Simulation summary

PdGaAu2Zr8 in P422, tetragonal
functional: rMS-RPBEl
density of states within about 0.4 eV of the Fermi energy: 1.237 states/eV per atom

Sn3WS5Se3 in Cm, monoclinic
functional: DFT (r2SCAN)
density of states within about 0.4 eV of the Fermi energy: 0.384 states/eV per atom